Computed values

1. Nb3Fe8Rh (space group P3m1): r²SCAN number of electrons in occupied 4d states per Nb atom 4.3, band center ε_4d − EF of occupied Nb states -2.57 eV, number of electrons in occupied 3d states per Fe atom 6.7, band center ε_3d − EF of occupied Fe states -2.66 eV, number of electrons in occupied 4d states per Rh atom 8.3, band center ε_4d − EF of occupied Rh states -2.84 eV
2. tetragonal SnAu4Ag3 (space group I4/mmm, No. 139): r²SCAN elastic stiffness C11 140 GPa, elastic stiffness C12 88.4 GPa, elastic stiffness C13 113 GPa, elastic stiffness C33 135 GPa, elastic stiffness C44 41.0 GPa, elastic stiffness C66 5.3 GPa
3. Mg2TaMoO6 (space group R3): HSE06 largest sphere-integrated Mo moment magnitude 1.71 μ_B
4. tetragonal ZnFe2Y5 (space group I4/mcm, No. 140): r²SCAN electronic DOS at the Fermi energy 0.76 per eV per atom